Calculated properties

[r2SCAN] Ga2AsSb(110)–Y3Ge5 interface: interfacial energy per unit area (γ_int) = -0.23 J m-2